With r2SCAN-D4/SMD//B3LYP-D4 with 12 explicit outer waters, we obtain for the aqueous equilibrium [Hf(OH)4(H2O)2] + C8H6O4 ⇌ [Hf(C8H4O4)(OH)2(H2O)3] + H2O (ligand, in any protonation state: phthalate) (remark: not checked against measurements, and ωB97M-V/SMD's mean absolute error on binding constants is 2.5 log units) a log10 of the equilibrium constant at 25 °C of 5.5.

Calculations on the aqueous equilibrium [TiO(H2O)5]²⁺ + C6H5NO2 ⇌ [TiO(C6H5NO2)(H2O)4]²⁺ + H2O (ligand, in any protonation state: picolinate) with LC-ωPBE-D3(BJ)/SMD//B3LYP-D4 with no outer waters (remark: not checked against measurements, and ωB97M-V/SMD's mean absolute error on binding constants is 9.3 log units) yield a log10 of the equilibrium constant at 25 °C of 4.1.